First-principles data

bare Ru(0001) versus amorphous Ta2O5 with 4.7 OH per nm², initial uptake of bis(ethylcyclopentadienyl)ruthenium after the inhibitor trimethoxy(propyl)silane (100 Pa; a full layer wherever it stays), precursor at 10 Pa
functional: transition-state theory on optB88-vdW//r2SCAN+rVV10 (no better than guessing on published processes)
remark: r2SCAN+rVV10 missed its lab check on sticking probabilities; first steps on ideal surfaces, not a film's selectivity; one patch of a glass that a learned potential made; the slab has a lower form; this approach missed its lab check on selectivity; uptake on Ru(0001) is rough; uptake on Ta2O5 is rough
decadic logarithm of the uptake rate ratio r(Ru(0001))/r(Ta2O5) at 150 °C: -2.1
decadic logarithm of the uptake rate ratio r(Ru(0001))/r(Ta2O5) at 250 °C: -2.8